Simulation summary

transition-state theory on r2SCAN+rVV10 predicts that SiH3(NSi2H6) adsorbed on a full inhibitor layer of aniline (bound by aniline → C6H6N* + ½ H2; 4.5 per nm²), less one molecule per cell, on pristine (100) surface of TiN (1.78 nm² periodic slab, gas held at 10 Pa) (remark: not checked against measurements; with estimated vibrations) has a log10 of the equilibrium fractional coverage by the intact molecule, ignoring reactions (250 °C) of -3.9.
transition-state theory on ωB97M-V//r2SCAN+rVV10 predicts that the reaction O-H* + HfCp(OMe)3 → O-Hf(C5H5)(OMe)2* + MeOH (HfCp(OMe)3 = (cyclopentadienyl)trimethoxohafnium) at a full inhibitor layer of butanethiol (bound by BuSH + OH* → C4H9S* + H2O; 3.3 per nm²), less one molecule per cell, on a-HfO2 with an OH site density of 6.7 sites/nm² (1.19 nm² periodic slab, gas held at 10 Pa) (remark: not checked against measurements; one patch of a glass that a learned potential made; with estimated vibrations) has a Arrhenius activation energy of the reaction from the adsorbed state (250 °C) of 0.74 eV, a log10 of the rate constant of the reaction from the adsorbed state in s⁻¹ (250 °C) of 6.0, a log10 of the reverse rate constant in s⁻¹ (250 °C) of 12.2, a Arrhenius activation energy of desorption of the gaseous product (250 °C) of 0.49 eV, a log10 of the rate constant of desorption of the gaseous product in s⁻¹ (250 °C) of 12.3 and a log10 of the reaction probability per collision (250 °C) of -0.1.
HSE06-D3(BJ)//r2SCAN+rVV10 predicts that the reaction O-H* + Mo(MeCp)(CO)2(NO) → O-Mo(CO)2(NO)* + MeCpH (Mo(MeCp)(CO)2(NO) = dicarbonyl(methylcyclopentadienyl)(nitrosyl)molybdenum) at a full inhibitor layer of (dimethylamino)trimethylsilane (bound by SiMe3(NMe2) + H* → SiC3H9* + C2H7N; 2.8 per nm²) on a-SiO2 with an OH site density of 4.1 sites/nm² (1.45 nm² of surface per supercell) (remark: not checked against measurements; a higher saddle may lie on the way; a structure isn't fully relaxed; from a constrained structure, not a true saddle; one patch of a glass that a learned potential made; the slab has a lower form) has a transition-state energy (relative to the separated reactants) of 3.16 eV, an activation barrier (from the adsorbed state) of 3.81 eV and a shift of the transition-state energy by the inhibitor (inhibited less uninhibited surface, each at its best site) of 2.62 eV.
transition-state theory on optB88-vdW//r2SCAN+rVV10 gives the reaction C3H7O* + H2 → iPrOH + H* at a full inhibitor layer of isopropanol (bound by iPrOH → C3H7O* + ½ H2; 3.4 per nm²) on Cu(111) (clean surface) (1.48 nm² periodic slab, gas held at 10 Pa) (remark: r2SCAN+rVV10 missed its lab check on layers' densities and losses) a log10 of the net rate per site in s⁻¹, ignoring competing reactions (150 °C) of -3.8, a log10 of the net rate per site in s⁻¹, ignoring competing reactions (250 °C) of -2.5, a log10 of the net rate per site in s⁻¹, ignoring competing reactions (350 °C) of -1.7 and a log10 of the net rate per site in s⁻¹, ignoring competing reactions (450 °C) of -1.1.
transition-state theory on r2SCAN+rVV10 gives the reaction W-[C4H11Si]* + MoCl5 → W-MoCl4* + [C4H11Si]Cl at a full inhibitor layer of butylsilane (bound by SiH3(nBu) → SiC4H11* + ½ H2; 4.7 per nm²) on W(110) (clean surface) (1.48 nm² periodic slab, gas held at 10 Pa) (remark: not checked against measurements; from a constrained structure, not a true saddle; other bonds change too; the adsorbed precursor is ionized, so this holds only at about one per cell; the top is only an upper limit; the top may be a constrained point on the way into the layer; with estimated vibrations) a log10 of the net rate per site in s⁻¹, ignoring competing reactions (250 °C) of 3.9, a log10 of the net rate per site in s⁻¹, ignoring competing reactions (400 °C) of 3.0 and a log10 of the net rate per site in s⁻¹, ignoring competing reactions (550 °C) of 2.2.
transition-state theory on rev-vdW-DF2//r2SCAN+rVV10 gives the reaction [C6H17N2Si]* + CoCp2 → C5H5* + [C6H17N2Si]Co(C5H5)* (CoCp2 = bis(cyclopentadienyl)cobalt) at a full inhibitor layer of bis(dimethylamino)dimethylsilane (bound by SiMe2(NMe2)2 → SiC6H17N2* + ½ H2; 1.9 per nm²) on Ru(0001) (clean surface) (1.57 nm² periodic slab, gas held at 10 Pa) (remark: not checked against measurements; from a constrained structure, not a true saddle; with estimated vibrations) a log10 of the rate constant of the reaction from the adsorbed state in s⁻¹ (250 °C) of -14.0.